First-principles data

Compound  Symmetry  Method  Result
SrYCuTe2Se  Cmcm  r²SCAN+rVV10  electron effective mass along [100] 0.32 m₀; electron mass parallel to the b-axis 0.66 m₀; electron effective mass m_e* along the c direction 0.84 m₀
Cu2S  P43212  DFT-r2SCAN  electron eff. mass (ab plane) 0.30 m₀; electron effective mass m_e* along the c direction 0.29 m₀
Li3Tl3CdCl8  R-3m, rhombohedral  r²SCAN+rVV10  electron eff. mass (ab plane) 0.42 m₀; electron effective mass m_e* along the c direction 0.50 m₀
CH4N3Rb  Pnma, orthorhombic  r²SCAN+rVV10  electron mass parallel to the b-axis 0.56 m₀; electron effective mass m_e* along the c direction 4.3 m₀; electron effective mass along [100] 5.2 m₀
SrAg2SnBr6  R-3, rhombohedral  r²SCAN+rVV10  electron eff. mass (ab plane) 0.59 m₀; electron effective mass m_e* along the c direction 2.1 m₀
Ag2CrTi2S6  C2/m, monoclinic  DFT-r2SCAN  electron effective mass along [100] 0.74 m₀; electron effective mass perpendicular to the ab plane 1.7 m₀; electron mass parallel to the b-axis 2.7 m₀
PuRuF6  P-1, triclinic  DFT-r2SCAN  electron effective mass along [1−1−1] 4.9 m₀
Cs2Pb2S3  P21/c, monoclinic  r²SCAN+rVV10  effective mass of electrons at an angle of 3° to the crystallographic c axis 0.34 m₀; electron mass parallel to the b-axis 0.52 m₀; electron mass in a direction 3° away from the perpendicular to the b–c plane 0.56 m₀
Sr5MnS6  C2/m, monoclinic  r²SCAN+rVV10  effective mass of electrons at an angle of 4° to the crystallographic c axis 0.58 m₀; electron effective mass perpendicular to that direction 0.51 m₀
K2ZnSn  Cmcm  DFT-r2SCAN  electron effective mass m_e* along the c direction 0.49 m₀; electron effective mass along [100] 0.83 m₀; electron mass parallel to the b-axis 2.1 m₀
CuGaTeS  I212121, orthorhombic  DFT-r2SCAN  electron effective mass along [100] 0.13 m₀; electron effective mass m_e* along the c direction 0.14 m₀; electron mass parallel to the b-axis 0.16 m₀
FrCoFeF6  Imma, orthorhombic  r²SCAN+U  electron mass parallel to the b-axis 4.0 m₀; electron effective mass m_e* along the c direction 46 m₀
CsRb2TiF7  P4/mbm, tetragonal  DFT-r2SCAN  electron effective mass m_e* along the c direction 28 m₀
Ag3VO4  C2/c, monoclinic  DFT-r2SCAN  conduction-band effective mass at 26° from the normal to the (001) plane 0.95 m₀; electron effective mass m_e* at 26° from a 1.9 m₀; electron mass parallel to the b-axis 3.8 m₀
La4AuO4I3  Amm2, orthorhombic  r²SCAN+rVV10  electron effective mass along [100] 0.53 m₀; electron mass parallel to the b-axis 1.3 m₀; electron effective mass m_e* along the c direction 1.3 m₀
MnPaBr6  R-3, rhombohedral  r²SCAN+U+rVV10  electron eff. mass (ab plane) 7.3 m₀; electron effective mass m_e* along the c direction 4.2 m₀
TaBrCl4  P-1, triclinic  r²SCAN+rVV10  conduction-band effective mass at 10° from the normal to the (001) plane 2.8 m₀; electron mass in a direction 9° away from the perpendicular to the b–c plane 10 m₀; electron effective mass m_e* (12° off the b-axis) 27 m₀
Li2(NH3BH3)(BH4)2  Pnma, orthorhombic  DFT-r2SCAN  electron effective mass along [100] 1.2 m₀; electron effective mass m_e* along the c direction 1.4 m₀; electron mass parallel to the b-axis 3.5 m₀
MgMn6O12  Cc, monoclinic  r²SCAN+U  electron mass parallel to the b-axis 5.2 m₀; electron mass in a direction 26° away from the perpendicular to the b–c plane 12 m₀; electron effective mass at 7° from [10−1] 37 m₀
Cu2ZrBr6  R-3  r²SCAN+rVV10  electron eff. mass (ab plane) 1.3 m₀; electron effective mass m_e* along the c direction 24 m₀
TlBi3O4Br2  Amm2  DFT-r2SCAN  electron mass parallel to the b-axis 0.28 m₀; electron effective mass along [100] 0.29 m₀; electron effective mass m_e* along the c direction 0.97 m₀
ordered Mg0.25Cd0.75Te  I-42m, tetragonal  r²SCAN+rVV10  electron eff. mass (ab plane) 0.13 m₀; electron effective mass m_e* along the c direction 0.14 m₀
Cs3ZnCl5  I4/mcm, tetragonal  r²SCAN+rVV10  electron eff. mass (ab plane) 0.48 m₀; electron effective mass m_e* along the c direction 0.43 m₀
ZnIn3AsSe4  P1, triclinic  r²SCAN+rVV10  electron effective mass at 5° from [1−10] 0.12 m₀; electron effective mass perpendicular to that direction 0.13 m₀